Relaxed structures from a DFT study of these cases:
- an N dangling bond (backed by three Ga) with added Cl near the interface of Si3N4 on the polar faces of Al0.25Ga0.75N
- an N dangling bond (backed by three Ga) near the interface of Si3N4 on the polar faces of Al0.25Ga0.75N

They can include metastable forms and reference structures, such as a clean host or a free molecule. Learned potentials proposed many of the starting structures, and made any amorphous part.

A periodic cell (Al20ClGa55H20N146Si50, charge +1, net moment 1 μB), relaxed in r2SCAN:
292
Lattice="11.4786 0 0 -0.4415 11.4701 0 -0.3003 -0.2072 23.7841" pbc="T T T"
N 10.185 1.206 0.451
N 0.05 6.628 0.531
N 9.169 4.428 0.675
N 6.979 1.987 0.772
N 3.824 2.707 0.832
N 0.747 3.522 0.833
N 6.074 5.033 0.764
N 2.099 8.9 0.844
N 10.545 9.687 0.795
N 4.301 11.071 0.772
N 1.624 0.415 0.933
N 3.088 5.801 0.944
N 8.226 7.379 0.946
N 5.187 8.059 0.976
N 7.45 10.409 0.967
Ga 8.732 2.496 1.237
Al 0.396 1.679 1.347
Ga 10.158 7.86 1.278
Al 9.229 10.972 1.295
Ga 6.524 0.288 1.423
Ga 3.346 0.89 1.438
Ga 5.668 3.182 1.404
Ga 10.951 4.869 1.401
Ga 1.789 7.049 1.389
Al 0.822 10.192 1.413
Ga 2.572 4.093 1.461
Ga 7.806 5.504 1.498
Al 4.739 6.266 1.474
Ga 3.85 9.351 1.532
Ga 6.901 8.694 1.638
N 8.776 2.516 3.242
N 10.063 7.833 3.237
N 9.201 10.938 3.211
N 0.343 1.753 3.261
N 10.95 4.842 3.308
N 0.836 10.073 3.318
N 6.512 0.207 3.365
N 3.475 0.951 3.38
N 5.646 3.321 3.356
N 2.562 4.054 3.404
N 7.806 5.538 3.395
N 4.805 6.326 3.388
N 1.717 7.113 3.376
N 3.869 9.328 3.446
N 6.921 8.624 3.507
Ga 1.666 0.444 3.924
Ga 10.085 1.241 3.937
Ga 6.984 2.016 3.937
Al 3.02 5.824 3.94
Ga 10.52 9.648 3.915
Ga 3.885 2.75 3.994
Ga 0.793 3.513 3.969
Ga 9.197 4.276 3.966
Al 6.06 5.051 3.997
Ga -0.056 6.607 3.983
Ga 8.313 7.339 3.991
Al 5.179 8.076 4.045
Al 2.11 8.858 4.011
Ga 7.442 10.456 3.997
Ga 4.328 11.15 4.049
N 1.678 0.458 5.891
N 10.084 1.225 5.886
N 6.975 1.957 5.901
N 3.881 2.748 5.931
N 0.761 3.542 5.918
N 9.24 4.296 5.905
N 6.09 5.04 5.872
N 2.981 5.842 5.857
N -0.05 6.56 5.931
N 8.322 7.358 5.915
N 5.171 8.127 5.913
N 2.144 8.852 5.905
N 10.516 9.646 5.865
N 7.409 10.46 5.933
N 4.356 11.131 5.992
Al 6.533 0.216 6.546
Ga 8.75 2.494 6.519
Ga 5.655 3.255 6.545
Ga 2.555 4.048 6.532
Al 10.971 4.801 6.526
Ga 7.86 5.553 6.507
Ga 4.756 6.316 6.535
Al 1.703 7.094 6.498
Ga 10.099 7.873 6.538
Ga 6.961 8.643 6.514
Al 3.875 9.367 6.537
Ga 9.201 10.916 6.548
Ga 3.437 0.963 6.572
Ga 0.371 1.737 6.562
Ga 0.812 10.145 6.553
N 6.527 0.215 8.443
N 10.984 4.79 8.418
N 7.818 5.552 8.437
N 1.715 7.094 8.383
N 3.911 9.329 8.421
N 3.411 1 8.529
N 0.408 1.699 8.529
N 8.749 2.5 8.456
N 5.622 3.281 8.496
N 2.602 4.004 8.487
N 4.817 6.314 8.486
N 10.097 7.91 8.474
N 6.937 8.624 8.452
N 0.834 10.191 8.522
N 9.205 10.914 8.494
Ga 9.192 4.31 9.033
Ga -0.048 6.601 9.032
Ga 8.307 7.358 9.021
Al 5.213 8.09 9.036
Ga 10.08 1.234 9.115
Ga 6.973 1.997 9.1
Al 3.889 2.755 9.109
Ga 0.832 3.516 9.137
Al 6.099 5.03 9.057
Ga 3.01 5.813 9.096
Ga 2.142 8.856 9.117
Ga 7.42 10.407 9.088
Ga 4.298 11.134 9.074
Al 1.708 0.453 9.175
Ga 10.55 9.692 9.196
N 6.124 5 10.947
N 8.339 7.38 10.927
N 5.207 8.087 10.92
N 3.898 2.763 11.006
N 9.19 4.312 10.954
N 2.96 5.84 11.04
N -0.022 6.642 10.952
N 7.428 10.41 11.046
N 4.257 11.049 11.011
N 1.683 0.454 11.1
N 10.064 1.295 11.056
N 7.035 1.98 11.067
N 0.813 3.494 11.135
N 2.175 8.805 11.082
N 10.554 9.754 11.21
Ga 10.962 4.866 11.528
Ga 6.461 0.165 11.589
Al 8.782 2.579 11.582
Ga 5.665 3.228 11.632
Ga 7.856 5.618 11.585
Ga 4.779 6.272 11.556
Ga 10.095 7.9 11.603
Ga 6.98 8.597 11.565
Al 3.924 9.267 11.609
Ga 3.472 0.969 11.716
Al 0.346 1.707 11.659
Al 1.666 7.069 11.677
Ga 2.6 4.056 11.783
Ga 9.127 11.025 11.758
Ga 0.939 10.116 11.867
H 0.219 1.514 13.237
H 3.735 1.128 13.295
N 6.094 0.002 13.42
N 8.941 2.947 13.389
N 10.792 5.201 13.455
N 8.073 5.771 13.5
N 5.008 6.111 13.453
N 9.994 7.819 13.497
N 6.982 8.285 13.454
N 1.397 7.149 13.55
N 4.059 8.693 13.559
N 5.578 3.142 13.724
N 2.957 4.274 13.655
N 9.024 -0.002 13.801
N 1.579 9.83 13.812
H 6.552 3.391 13.938
H -0.015 4.536 13.87
Si 9.146 4.566 13.937
H 4.263 9.629 13.949
Si 8.398 7.414 14.003
Si 5.491 7.619 14.04
Si -0.212 6.841 14.113
Si 4.561 4.656 14.207
H 0.443 2.657 14.29
Si 2.386 8.342 14.313
H 9.323 10.972 14.349
Si 5.603 1.341 14.437
Si 6.96 11.183 14.478
Si 8.838 1.722 14.565
N 0.555 3.389 15.006
N 7.258 1.383 15.142
Si 2.178 3.897 15.114
Si 0.902 10.609 15.099
N 1.529 0.811 15.366
N 10.675 10.653 15.524
N 9.203 4.324 15.607
N 3.376 2.739 15.707
N 8.471 7.852 15.714
N 4.659 0.462 15.765
N 10.093 1.841 15.771
N 5.694 7.652 15.755
N 6.595 10.176 15.786
N 4.72 4.838 15.94
N -0.376 6.793 15.869
Si 10.618 3.462 16.026
N 2.811 8.049 16.009
Si -0.096 0.816 16.122
Si 3.027 1.177 16.134
H 9.043 5.121 16.208
N 1.963 5.254 16.24
Si 7.042 8.586 16.283
Si 9.814 7.586 16.744
Si 4.377 7.93 16.745
N 1.292 10.033 16.747
Si 4.549 3.347 16.829
Si 5.27 10.865 16.763
H 6.434 2.069 16.912
Si 3.455 5.395 17.046
Si 0.517 5.755 16.993
Si -0.359 10.206 17.138
Si 2.517 9.172 17.442
N 4.255 9.576 17.387
N 11.082 4.215 17.467
N 5.711 2.371 17.572
N 2.595 1.346 17.782
H 6.809 6.08 17.755
N 10.309 8.924 17.785
N -0.147 0.319 17.856
N 6.862 0.127 18.017
N 9.412 6.445 17.953
N 4.067 6.701 17.951
N 7.106 8.769 18.001
N 3.505 4.006 18.051
H 2.029 0.613 18.182
N 0.637 6.752 18.432
H 8.777 2.149 18.457
Si 7.952 6.009 18.679
Si 7.389 10.37 18.701
Si 2.683 2.728 18.777
Si 10.083 3.894 18.908
Si 5.922 1.282 18.993
N 9.648 2.215 18.98
N 8.376 4.447 19.222
Si 10.606 6.508 19.211
N 2.127 8.853 19.189
Si 10.372 0.697 19.27
N 8.989 10.673 19.376
Si 10.145 9.307 19.48
Si 6.525 8.146 19.56
Si 4.294 6.27 19.664
N 4.989 -0.071 19.805
N 1.322 3.024 19.825
Si 1.636 7.269 19.786
N 10.963 4.981 19.931
N 3.836 2.289 19.951
N 5.444 4.896 20.011
N 2.59 5.858 20.126
N 7.535 6.909 20.14
N 4.925 7.926 20.122
N 6.416 2.468 20.227
N 9.959 7.778 20.159
N 6.65 9.784 20.15
Si 7.121 4.036 20.295
N 2.155 0.314 20.368
Si 1.735 10.06 20.434
Si 1.16 4.653 20.463
N -0.011 9.897 20.457
Si 3.787 0.74 20.64
Si 4.906 3.36 20.597
Si 4.786 9.737 20.634
Si 1.14 1.595 20.905
N 10.993 0.952 20.995
H -0.369 10.713 20.968
Si 8.78 7.372 21.306
N 0.751 7.376 21.418
H 0.206 8.239 21.38
N 3.165 9.86 21.533
Si 7.251 10.286 21.695
N 8.338 0.425 21.957
N 7.345 4.33 22.035
N 8.464 9.003 22.014
N 0.822 4.828 22.18
N 9.611 6.044 22.2
N 5.568 10.171 22.246
N 4.073 0.925 22.324
H 7.539 0.998 22.258
N 4.509 3.595 22.257
H 5.243 6.026 22.332
Si 9.82 1.311 22.358
N 1.669 2.285 22.398
N 10.121 3.072 22.376
Si -0.105 6.242 22.493
Si 8.963 4.426 22.683
Si 5.728 4.716 22.791
Si 4.054 10.82 22.807
Si 3.418 2.389 22.896
Si 0.39 3.36 22.895
Cl 7.187 7.22 23.14
H 1.891 8.672 23.608
H 10.224 9.491 23.554
H 4.899 7.923 23.743
H 6.884 10.081 23.779

A periodic cell (Al20ClGa55H20N146Si50, charge +2), relaxed in r2SCAN:
292
Lattice="11.4786 0 0 -0.4415 11.4701 0 -0.3003 -0.2072 23.7841" pbc="T T T"
N 10.182 1.208 0.45
N 0.05 6.628 0.534
N 9.164 4.429 0.674
N 6.973 1.987 0.78
N 3.818 2.706 0.834
N 0.742 3.523 0.833
N 6.065 5.021 0.773
N 2.099 8.901 0.839
N 10.539 9.685 0.785
N 4.296 11.074 0.772
N 8.214 7.366 0.943
N 1.621 0.419 0.953
N 3.079 5.799 0.97
N 5.182 8.058 0.973
N 7.444 10.407 0.968
Ga 8.729 2.495 1.234
Al 0.38 1.685 1.35
Ga 10.138 7.859 1.263
Al 9.223 10.967 1.288
Ga 6.525 0.281 1.421
Ga 3.353 0.888 1.443
Ga 5.663 3.178 1.414
Ga 10.943 4.871 1.402
Ga 1.773 7.059 1.395
Al 0.81 10.181 1.404
Ga 2.561 4.077 1.466
Ga 7.803 5.5 1.509
Al 4.747 6.268 1.476
Ga 3.851 9.351 1.53
Ga 6.906 8.687 1.625
N 8.773 2.513 3.242
N 10.057 7.83 3.231
N 9.198 10.936 3.209
N 0.341 1.751 3.261
N 10.947 4.84 3.309
N 0.832 10.072 3.311
N 6.509 0.205 3.365
N 3.469 0.949 3.383
N 5.641 3.316 3.363
N 2.559 4.054 3.406
N 7.8 5.531 3.405
N 4.799 6.322 3.388
N 1.714 7.111 3.376
N 3.866 9.327 3.444
N 6.918 8.62 3.5
Ga 1.661 0.44 3.925
Ga 10.079 1.236 3.935
Ga 6.982 2.011 3.937
Al 3.017 5.824 3.946
Ga 10.513 9.643 3.908
Ga 3.882 2.747 3.998
Ga 0.787 3.512 3.97
Ga 9.193 4.272 3.968
Al 6.056 5.046 4.001
Ga -0.065 6.607 3.98
Ga 8.308 7.337 3.987
Al 5.178 8.076 4.041
Al 2.107 8.859 4.009
Ga 7.439 10.45 3.991
Ga 4.327 11.147 4.048
N 1.675 0.455 5.892
N 10.082 1.222 5.886
N 6.973 1.954 5.904
N 3.877 2.745 5.935
N 0.76 3.539 5.92
N 9.238 4.293 5.909
N 6.085 5.037 5.877
N 2.978 5.839 5.861
N -0.052 6.558 5.93
N 8.319 7.355 5.914
N 5.168 8.123 5.912
N 2.141 8.849 5.904
N 10.514 9.643 5.861
N 7.406 10.456 5.931
N 4.353 11.128 5.993
Al 6.531 0.212 6.542
Ga 8.748 2.491 6.517
Ga 5.653 3.251 6.543
Ga 2.552 4.045 6.532
Al 10.968 4.799 6.524
Ga 7.858 5.551 6.503
Ga 4.753 6.314 6.535
Al 1.7 7.092 6.496
Ga 10.096 7.871 6.533
Ga 6.959 8.64 6.508
Al 3.872 9.364 6.533
Ga 0.808 10.141 6.549
Ga 9.199 10.912 6.541
Ga 3.434 0.959 6.57
Ga 0.368 1.733 6.559
N 6.525 0.211 8.442
N 10.983 4.788 8.42
N 7.817 5.549 8.437
N 1.713 7.09 8.386
N 3.909 9.326 8.421
N 3.41 0.997 8.532
N 0.407 1.697 8.531
N 8.749 2.496 8.458
N 5.62 3.277 8.501
N 2.6 4.001 8.493
N 4.814 6.31 8.49
N 10.096 7.907 8.472
N 6.935 8.621 8.45
N 0.833 10.189 8.523
N 9.205 10.911 8.491
Ga 9.19 4.307 9.027
Ga -0.051 6.599 9.027
Ga 8.305 7.356 9.014
Al 5.212 8.088 9.03
Ga 10.079 1.231 9.111
Ga 6.974 1.992 9.092
Al 3.887 2.75 9.105
Ga 0.829 3.512 9.132
Al 6.098 5.027 9.051
Ga 3.008 5.81 9.092
Ga 2.14 8.853 9.11
Ga 7.421 10.403 9.079
Ga 4.298 11.131 9.067
Al 1.706 0.45 9.171
Ga 10.548 9.688 9.186
N 6.125 4.997 10.949
N 8.339 7.377 10.925
N 5.207 8.083 10.921
N 3.898 2.759 11.012
N 9.189 4.309 10.953
N 2.962 5.835 11.049
N -0.022 6.639 10.952
N 7.431 10.406 11.041
N 4.257 11.045 11.01
N 1.683 0.452 11.105
N 10.066 1.294 11.057
N 7.036 1.975 11.067
N 0.815 3.494 11.14
N 2.173 8.8 11.082
N 10.553 9.749 11.207
Ga 10.959 4.864 11.522
Ga 4.784 6.271 11.546
Ga 6.465 0.158 11.575
Al 8.783 2.576 11.578
Ga 5.671 3.224 11.615
Ga 7.859 5.617 11.575
Ga 10.093 7.898 11.594
Ga 6.982 8.595 11.557
Al 3.922 9.263 11.6
Ga 3.475 0.959 11.712
Al 0.345 1.706 11.66
Al 1.664 7.067 11.67
Ga 9.13 11.021 11.747
Ga 2.602 4.048 11.763
Ga 0.935 10.112 11.854
H 0.224 1.528 13.244
H 3.757 1.131 13.295
N 6.107 -0.006 13.412
N 8.934 2.948 13.387
N 10.782 5.202 13.453
N 8.065 5.774 13.5
N 5.01 6.108 13.455
N 9.991 7.811 13.493
N 6.979 8.288 13.452
N 1.402 7.13 13.556
N 4.056 8.686 13.558
N 5.587 3.136 13.739
N 2.98 4.268 13.677
N 9.034 -0.007 13.797
N 1.566 9.811 13.814
H 6.568 3.377 13.934
H -0.029 4.532 13.863
Si 9.14 4.565 13.937
H 4.258 9.624 13.947
Si 8.393 7.419 14.008
Si 5.491 7.628 14.043
Si -0.219 6.835 14.117
Si 4.6 4.65 14.221
H 0.448 2.672 14.29
Si 2.387 8.337 14.316
H 9.336 10.968 14.344
Si 5.625 1.333 14.421
Si 6.973 11.171 14.472
Si 8.848 1.715 14.556
N 0.549 3.407 15.007
N 7.268 1.373 15.134
Si 2.154 3.934 15.141
Si 0.895 10.598 15.103
N 1.536 0.805 15.359
N 10.673 10.657 15.53
N 9.195 4.33 15.609
N 3.34 2.776 15.733
N 8.472 7.857 15.716
N 4.664 0.489 15.752
N 10.099 1.846 15.765
N 5.695 7.652 15.756
N 6.59 10.173 15.779
N 4.736 4.842 15.949
N -0.376 6.8 15.872
Si 10.609 3.47 16.032
N 2.815 8.045 16.011
Si -0.097 0.817 16.122
Si 3.034 1.176 16.112
H 9.031 5.126 16.211
N 1.968 5.277 16.256
Si 7.043 8.587 16.292
Si 4.383 7.938 16.749
N 1.288 10.029 16.745
Si 4.572 3.36 16.838
Si 9.814 7.596 16.755
Si 5.278 10.877 16.76
H 6.449 2.073 16.913
Si 0.508 5.767 17.005
Si 3.465 5.411 17.058
Si -0.362 10.211 17.151
N 4.245 9.592 17.365
N 11.086 4.223 17.468
Si 2.511 9.174 17.451
N 5.715 2.367 17.564
N 2.606 1.349 17.768
H 6.818 6.089 17.777
N 10.307 8.93 17.796
N -0.122 0.336 17.855
N 6.853 0.131 18.009
N 3.516 4.005 18.047
N 9.418 6.447 17.959
N 4.078 6.712 17.956
N 7.099 8.777 18.003
H 1.954 0.656 18.116
N 0.639 6.754 18.438
H 8.765 2.16 18.474
Si 7.96 6.028 18.704
Si 7.385 10.378 18.707
Si 2.691 2.723 18.786
Si 10.082 3.901 18.912
Si 5.914 1.278 18.998
N 9.653 2.225 18.966
N 8.384 4.457 19.231
Si 10.609 6.514 19.224
N 2.13 8.855 19.185
Si 10.373 0.707 19.266
N 8.99 10.694 19.333
Si 10.126 9.315 19.504
Si 6.535 8.156 19.575
Si 4.304 6.291 19.678
N 4.996 -0.07 19.802
N 1.341 3.028 19.828
Si 1.637 7.275 19.793
N 3.862 2.279 19.931
N 10.977 4.981 19.931
N 5.444 4.899 20.007
N 2.598 5.863 20.123
N 4.93 7.933 20.126
N 6.42 2.478 20.21
N 7.549 6.929 20.157
N 9.965 7.775 20.163
N 6.657 9.791 20.158
Si 7.133 4.04 20.3
N 2.158 0.324 20.351
N -0.006 9.904 20.45
Si 1.738 10.068 20.429
Si 1.172 4.657 20.471
Si 3.791 0.731 20.642
Si 4.91 3.36 20.603
Si 4.813 9.747 20.653
Si 1.137 1.592 20.905
N 10.992 0.96 20.985
H -0.371 10.7 20.987
N 0.752 7.377 21.415
Si 8.779 7.453 21.351
H 0.21 8.242 21.381
N 3.168 9.874 21.523
Si 7.321 10.247 21.711
N 8.338 0.434 21.944
N 7.345 4.312 22.035
N 8.512 9.049 21.997
H 7.529 0.996 22.23
N 0.83 4.83 22.185
N 9.615 6.056 22.203
N 5.578 10.175 22.25
N 4.073 0.926 22.323
N 4.506 3.59 22.256
H 5.217 6.005 22.316
Si 9.809 1.313 22.353
N 1.664 2.279 22.399
N 10.122 3.078 22.372
Si -0.111 6.243 22.497
Si 8.966 4.439 22.683
Si 5.731 4.71 22.801
Si 4.07 10.821 22.808
Si 3.416 2.385 22.9
Si 0.383 3.36 22.895
Cl 7.147 7.1 23.149
H 10.173 9.483 23.542
H 1.89 8.667 23.603
H 4.904 7.926 23.74
H 6.898 10.067 23.777

A periodic cell (Al20ClGa55H20N146Si50, net moment 2 μB), relaxed in r2SCAN:
292
Lattice="11.4786 0 0 -0.4415 11.4701 0 -0.3003 -0.2072 23.7841" pbc="T T T"
N 10.191 1.195 0.446
N 0.061 6.622 0.542
N 9.167 4.407 0.682
N 6.982 1.975 0.786
N 3.824 2.7 0.839
N 0.744 3.519 0.837
N 6.081 5.021 0.779
N 10.569 9.677 0.818
N 4.307 11.066 0.772
N 1.635 0.41 0.943
N 2.118 8.893 0.853
N 3.1 5.79 0.959
N 5.201 8.041 0.983
N 7.467 10.398 0.969
Ga 8.735 2.492 1.234
N 8.351 7.344 1.197
Al 0.401 1.672 1.343
Ga 10.179 7.852 1.331
Al 9.244 10.956 1.296
Ga 6.542 0.264 1.414
Ga 3.358 0.882 1.442
Ga 5.678 3.177 1.408
Ga 10.946 4.869 1.402
Ga 1.798 7.04 1.387
Al 0.836 10.185 1.419
Ga 2.572 4.085 1.464
Ga 7.823 5.536 1.483
Al 4.754 6.256 1.479
Ga 3.879 9.338 1.531
Ga 6.976 8.621 1.564
N 8.787 2.506 3.246
N 9.218 10.931 3.218
N 0.352 1.748 3.263
N 10.96 4.839 3.315
N 10.119 7.841 3.31
N 0.856 10.074 3.328
N 6.524 0.199 3.364
N 3.487 0.947 3.387
N 5.653 3.311 3.364
N 2.57 4.047 3.411
N 7.813 5.514 3.41
N 4.818 6.316 3.397
N 1.736 7.107 3.383
N 3.883 9.323 3.449
N 6.93 8.62 3.481
Ga 1.679 0.441 3.922
Ga 10.092 1.233 3.936
Ga 6.994 2.006 3.929
Al 3.036 5.819 3.938
Ga 10.541 9.65 3.933
Ga 3.895 2.745 3.994
Ga 0.798 3.509 3.967
Ga 9.202 4.271 3.964
Al 6.076 5.042 3.997
Ga -0.031 6.599 4.002
Ga 8.327 7.335 3.962
Al 5.205 8.074 4.029
Al 2.126 8.853 4.011
Ga 7.45 10.432 3.976
Ga 4.343 11.143 4.044
N 1.689 0.456 5.894
N 10.094 1.222 5.89
N 6.985 1.952 5.902
N 3.89 2.744 5.936
N 0.77 3.537 5.923
N 9.253 4.291 5.912
N 6.098 5.034 5.878
N 2.992 5.837 5.861
N 8.333 7.354 5.909
N 5.183 8.123 5.907
N 2.156 8.848 5.909
N 10.531 9.65 5.884
N 7.419 10.455 5.927
N -0.033 6.551 5.951
N 4.367 11.127 5.993
Al 6.545 0.21 6.538
Ga 8.758 2.492 6.516
Ga 5.665 3.25 6.541
Ga 2.564 4.044 6.529
Al 10.981 4.795 6.529
Ga 7.871 5.553 6.497
Ga 4.767 6.314 6.528
Al 1.716 7.09 6.501
Ga 10.107 7.869 6.53
Ga 6.975 8.637 6.502
Al 3.888 9.363 6.53
Ga 9.207 10.913 6.546
Ga 3.448 0.959 6.569
Ga 0.38 1.732 6.56
Ga 0.825 10.143 6.555
N 6.534 0.214 8.44
N 10.991 4.787 8.424
N 7.826 5.551 8.434
N 1.724 7.093 8.388
N 6.944 8.623 8.448
N 3.919 9.328 8.419
N 3.418 0.999 8.53
N 0.415 1.697 8.531
N 8.756 2.498 8.457
N 5.628 3.279 8.498
N 2.608 4.002 8.489
N 4.824 6.312 8.485
N 10.105 7.909 8.473
N 0.843 10.19 8.527
N 9.21 10.913 8.497
Ga 9.197 4.309 9.03
Ga -0.042 6.601 9.029
Ga 8.313 7.357 9.014
Al 5.221 8.089 9.03
Ga 10.086 1.233 9.114
Ga 6.98 1.995 9.096
Al 3.896 2.753 9.107
Ga 0.839 3.513 9.137
Al 6.106 5.03 9.052
Ga 3.018 5.811 9.094
Ga 2.151 8.856 9.116
Ga 7.426 10.405 9.084
Ga 4.306 11.133 9.068
Al 1.715 0.452 9.174
Ga 10.556 9.69 9.191
N 6.128 5.001 10.945
N 8.343 7.381 10.923
N 5.21 8.089 10.917
N 3.901 2.764 11.006
N 9.193 4.313 10.953
N 2.964 5.841 11.039
N -0.017 6.642 10.95
N 7.43 10.411 11.046
N 4.26 11.05 11.008
N 1.686 0.454 11.1
N 10.068 1.296 11.057
N 7.039 1.982 11.066
N 0.816 3.494 11.136
N 2.178 8.806 11.083
N 10.557 9.755 11.21
Ga 10.966 4.867 11.527
Ga 6.463 0.168 11.586
Al 8.786 2.58 11.581
Ga 5.669 3.231 11.63
Ga 7.86 5.62 11.582
Ga 4.783 6.274 11.553
Ga 10.098 7.901 11.6
Ga 6.983 8.597 11.561
Al 3.927 9.269 11.606
Ga 3.475 0.969 11.715
Al 0.35 1.707 11.659
Al 1.67 7.071 11.676
Ga 2.602 4.058 11.783
Ga 9.13 11.026 11.756
Ga 0.942 10.117 11.869
H 0.224 1.511 13.236
H 3.723 1.129 13.293
N 6.09 0.016 13.416
N 8.944 2.951 13.386
N 5.006 6.115 13.449
N 6.981 8.286 13.449
N 10.794 5.205 13.453
N 8.074 5.774 13.498
N 1.397 7.153 13.547
N 9.994 7.821 13.493
N 4.058 8.698 13.555
N 5.573 3.149 13.724
N 2.95 4.282 13.655
N 9.021 0.003 13.8
N 1.572 9.833 13.815
H 6.546 3.4 13.94
H -0.016 4.538 13.872
Si 9.149 4.571 13.935
H 4.261 9.633 13.949
Si 8.397 7.418 14.003
Si 5.489 7.623 14.038
Si -0.211 6.846 14.113
Si 4.553 4.663 14.206
H 0.442 2.655 14.292
Si 2.383 8.346 14.314
Si 5.6 1.351 14.44
H 9.317 10.975 14.352
Si 6.955 11.194 14.475
Si 8.838 1.728 14.564
N 0.55 3.392 15.002
N 7.257 1.393 15.138
Si 2.171 3.905 15.116
Si 0.893 10.607 15.107
N 1.522 0.809 15.369
N 10.667 10.652 15.533
N 9.203 4.327 15.604
N 3.367 2.745 15.702
N 5.689 7.661 15.749
N 8.469 7.862 15.71
N 4.654 0.471 15.762
N 10.092 1.842 15.769
N 6.585 10.186 15.775
N 4.707 4.846 15.938
N -0.376 6.802 15.865
Si 10.616 3.463 16.028
N 2.806 8.05 16.005
Si -0.103 0.814 16.131
Si 3.019 1.183 16.134
H 9.048 5.124 16.208
N 1.95 5.26 16.242
Si 7.037 8.599 16.276
Si 9.813 7.593 16.744
Si 4.372 7.935 16.743
Si 4.537 3.355 16.829
N 1.283 10.029 16.75
Si 5.265 10.873 16.765
H 6.429 2.083 16.916
Si 3.443 5.402 17.049
Si 0.502 5.759 17.003
Si -0.367 10.207 17.153
Si 2.509 9.171 17.448
N 4.245 9.583 17.378
N 11.078 4.213 17.468
N 5.7 2.383 17.569
H 6.829 6.053 17.675
N 2.587 1.356 17.78
N 10.299 8.924 17.795
N -0.148 0.325 17.86
N 9.421 6.436 17.934
N 4.06 6.707 17.948
N 6.849 0.14 18.014
N 3.493 4.011 18.048
N 7.085 8.791 17.984
H 2.029 0.62 18.186
N 0.617 6.753 18.441
H 8.739 2.154 18.511
Si 7.946 6.009 18.634
Si 7.375 10.38 18.701
Si 2.676 2.735 18.782
Si 10.065 3.897 18.909
Si 5.905 1.296 18.996
N 9.641 2.217 18.977
N 8.361 4.449 19.206
Si 10.58 6.515 19.229
N 2.114 8.855 19.187
Si 10.361 0.697 19.274
N 8.977 10.68 19.361
Si 6.509 8.15 19.54
Si 10.114 9.295 19.5
Si 4.284 6.284 19.671
N 4.977 -0.062 19.795
N 1.317 3.03 19.828
Si 1.617 7.273 19.792
N 3.836 2.29 19.947
N 10.945 4.979 19.933
N 5.425 4.903 20.017
N 2.577 5.866 20.127
N 7.53 6.913 20.055
N 4.905 7.942 20.102
N 6.638 9.785 20.146
N 6.413 2.484 20.224
N 9.916 7.769 20.179
Si 7.106 4.065 20.295
N 2.143 0.318 20.362
Si 1.723 10.062 20.435
Si 1.142 4.658 20.468
N -0.024 9.896 20.451
Si 3.775 0.74 20.641
Si 4.899 3.36 20.609
Si 4.786 9.747 20.636
Si 1.129 1.597 20.907
N 10.985 0.954 20.993
H -0.384 10.706 20.972
Si 8.694 7.393 21.346
N 0.728 7.378 21.418
H 0.175 8.234 21.374
N 3.156 9.865 21.527
Si 7.257 10.301 21.69
N 8.327 0.456 21.93
N 7.324 4.349 22.038
N 8.5 9.073 22.004
H 7.521 1.049 22.155
N 0.804 4.834 22.183
N 9.582 6.053 22.218
N 5.561 10.214 22.229
N 4.048 0.921 22.326
N 4.508 3.572 22.267
Si 9.809 1.318 22.357
N 1.656 2.287 22.401
N 10.109 3.078 22.375
H 5.095 5.978 22.375
Si -0.136 6.245 22.5
Si 8.944 4.443 22.695
Si 5.706 4.722 22.809
Cl 6.943 7.368 22.77
Si 4.052 10.824 22.807
Si 3.407 2.385 22.904
Si 0.375 3.364 22.897
H 1.903 8.667 23.616
H 10.221 9.458 23.577
H 4.903 7.885 23.748
H 6.941 10.067 23.774
